Calculated properties

With r2SCAN+rVV10, we obtain for perovskite PbTiO3 ((110) film at +2% biaxial strain, space group P1) (remark: not checked against measurements) a share of O in the valence band edge of 0.66, a share of Pb in the valence band edge of 0.33, a share of Ti in the conduction band edge of 0.93 and a share of O in the conduction band edge of 0.07.
With r2SCAN+rVV10, we obtain for rocksalt BaO with 2 Ba replaced by Ca in a supercell of 16 formula units (one quasi-random cell, stress-free, space group Fmmm) (remark: not checked against measurements; its symmetry isn't settled) a share of O in the valence band edge of 0.86, a share of Ba in the valence band edge of 0.14, a share of Ba in the conduction band edge of 0.89 and a share of Ca in the conduction band edge of 0.08.
Calculations on perovskite SrTiO3 with 4 Sr replaced by Ca and 4 Ti by Zr in a supercell of 8 formula units (single stress-free SQS cell, P1) with r2SCAN+rVV10 (remark: not checked against measurements) yield a share of O in the valence band edge of 0.96, a share of Ti in the conduction band edge of 0.84, a share of O in the conduction band edge of 0.07 and a share of Zr in the conduction band edge of 0.07.
With r2SCAN+rVV10, we obtain for perovskite CaTiO3 with 1 Pb for Ca in 8 formula units (stress-free, space group Pm) (remark: not checked against measurements) a share of O in the valence band edge of 0.69, a share of Pb in the valence band edge of 0.26, a share of Ti in the valence band edge of 0.05 and a share of Ti in the conduction band edge of 0.94.
Calculations on perovskite CaTiO3 with 1 Zn and 2 Nb both substituting for Ti per 8 formula units (stress-free P1 structure, lowest-energy arrangement identified) with r2SCAN+rVV10 (remark: not checked against measurements) yield a share of O in the valence band edge of 0.72, a share of Zn in the valence band edge of 0.24, a share of Ti in the conduction band edge of 0.72, a share of Nb in the conduction band edge of 0.20 and a share of O in the conduction band edge of 0.07.
With r2SCAN+rVV10, we obtain for a (110) superlattice of perovskite SrTiO3 and CaTiO3 (1 and 3 cation planes in turn, stress-free, space group Pcc2) (remark: not checked against measurements) a share of O in the valence band edge of 0.95 and a share of Ti in the conduction band edge of 0.94.